Task: estimate the r2SCAN+rVV10 with HSE06 band edges result for hexagonal CdSe (10-10)/rhombohedral SrNiF6 (10-10).
Answer: band offset VBM(CdSe) − VBM(SrNiF6) 3.19 eV and band offset CBM(CdSe) − CBM(SrNiF6) 0.81 eV

Q: What does r2SCAN+rVV10 give for the L12 ThRh3 (110)/cubic TiNiSn (110) interface (remark: this method failed a lab check: work of separation)?
A: The work of separation is 4.26 J m-2.

Task: estimate the r2SCAN+rVV10 result for the hexagonal VB2 (10-11)/hexagonal Ru (10-10) interface.
Answer: work of separation 4.75 J m-2, smallest cross-interface atomic separation 2.06 Å and CPD -0.13 eV

Q: What does r2SCAN+rVV10 give for the tetragonal LaOF (001)/face-centered cubic Au (100) interface (remark: this method missed its lab check)?
A: The ion-clamped dielectric constant of the film perpendicular to its plane is 3.15.

Task: estimate the a dielectric-dependent hybrid with spin–orbit coupling result for a SrTi0.75Zr0.25O3/CaTiO3 heterostructure on a (001) NdGaO3 substrate (remark: this method failed a lab check: barrier for electrons).
Answer: band offset CBM(CaTiO3) − CBM(SrZr0.25Ti0.75O3) 0.186 eV

Q: What does r2SCAN+rVV10 with HSE06 band edges give for P63/mmc WSe2(0001) on I41/amd BaCu2O2(100)?
A: The band offset VBM(WSe2) − VBM(BaCu2O2) is -0.39 eV and the band offset CBM(WSe2) − CBM(BaCu2O2) is -1.55 eV.

Q: What does r2SCAN+rVV10 give for the cubic Ti2C (100)/rhombohedral Ni3Se2 (10-11) interface?
A: The work of separation is 2.55 J m-2, the smallest cross-interface atomic separation is 1.95 Å and the CPD is -0.63 eV.

Q: What does r2SCAN+rVV10 with HSE06 band edges give for monolayer PbI2 on Tl(0001) (remark: this method failed a lab check: a barrier's change between two contacts, against spectra)?
A: The p-type Schottky barrier is 3.011 eV.